IrAl (CsCl prototype), Σ5 (310)[001] symmetric tilt GB, Ru on Ir site, one Ir atom replaced by solute per 0.85 nm² of GB, 1.3 Å from the boundary plane / DFT (r2SCAN) (remark: not checked against measurements) / segregation energy from substitutional solution in the IrAl bulk (negative when the solute is bound) 0.83 eV
Al substituting for Ir at the coincidence interface of IrAl(110) with Ta-terminated WC-type TaN(0001), substituting on the most compressed Ir site, one antisite atom per 1.14 nm², matched at 9:16 surface cells, rotated by 5.9°, TaN strained by -0.4% and -4.2% / DFT (r2SCAN) (remark: not checked against measurements; an idealized interface, with no sites tried inside the TaN) / segregation energy from substitutional solution in the IrAl bulk (negative when the solute is bound) 0.06 eV
S substituting for Al at the metastable form of the coincidence interface of IrAl(110) with O-terminated α-quartz SiO2(0001), solute in place of Al, 0.4 Å away from the interface plane, areal density one solute per 1.27 nm², 10:6 cell matching, rotation angle 0°, SiO2 in-plane strains of 1.4% and -0.6% / DFT (r2SCAN) (remark: not checked against measurements; an idealized interface, with no sites tried inside the SiO2; the partner has distorted; the clean interface may be only metastable; the host has moments that may be an artifact; the solute relaxes over 1 Å off that site) / segregation energy from substitutional solution in the IrAl bulk (negative when the solute is bound) -3.05 eV